crystal & symmetry & method & remark & lowest optical phonon at the zone centre (negative if imaginary) [cm⁻¹] \\
\hline
RhYSb & F$\bar{4}$3m, no. 216 & PET-OMat-S (machine-learned potential) & - & 115.0 \\
YPt2Pd3 & R-3m & PET-OMAD-S (machine-learned potential) & - & 73.86 \\
Cu2InSi & P21/m & MACE-MPA-0 (machine-learned potential) & - & 57.30 \\
BaPtGa3 & I4mm & DFT-PBEsol & - & 73.12 \\
Ga$_{4}$Ag$_{2}$La$_{3}$ & C2/m, no. 12 & DFT-PBEsol & - & 44.43 \\
MoW$_{4}$Ta & P2$_{1}$/m, no. 11 & EAM (force field) & - & 98.96 \\
Mg3Ir2PtIn3 & P-62m & DFT-PBEsol & - & 72.01 \\
Ag$_{6}$Pd$_{2}$Mg & C2/m, no. 12 & DFT-PBEsol & - & 99.04 \\
NiCoTaSi$_{3}$ & R3m, no. 160 & DFT-PBEsol & - & 127.0 \\
RuCo3Cu & R3m & PET-OMat-S (machine-learned potential) & - & 76.25 \\
Sr6S5Se & C2/m & DFT-PBEsol & - & 97.01 \\
Zn$_{5}$La$_{4}$Ca & P4/mmm, no. 123 & DFT-PBEsol & - & 38.73 \\
W$_{3}$Ta$_{4}$ & Cm, no. 8 & DFT-PBEsol & - & 106.4 \\
Hf$_{2}$Se$_{3}$ & C2/c, no. 15 & DFT-PBEsol & - & 45.25 \\
ScPd4As2 & P42/mnm & PET-OMAD-S (machine-learned potential) & - & 46.83 \\
CoMn$_{8}$ & I4/mmm, no. 139 & DFT-PBEsol & not the ground state; doubtful & 124.9 \\
TiCoSi4 & R-3m & DFT-PBEsol & - & 185.8 \\
Fe5Pt & R-3m & EAM (force field) & not the ground state & 56.23 \\
ordered Cd$_{0.75}$Hg$_{0.25}$Se$_{0.25}$Te$_{0.75}$ & Cm, no. 8 & DFT-PBEsol & - & 22.79 \\
Sn$_{3}$Co$_{2}$Y$_{3}$ & C2/m, no. 12 & MACE-MPA-0 (machine-learned potential) & - & 57.29 \\
SnTiS$_{3}$Se & Imm2, no. 44 & DFT-PBEsol & - & 34.51 \\
RhLiKF$_{6}$ & P312, no. 149 & SevenNet-0 (machine-learned potential) & - & 72.65 \\
Zn$_{2}$Ag$_{2}$Sr & P4/nmm, no. 129 & DFT-PBEsol & - & 32.44 \\
ordered Zr$_{0.75}$Ti$_{0.25}$As & P3m1, no. 156 & DFT-PBEsol & - & 99.83 \\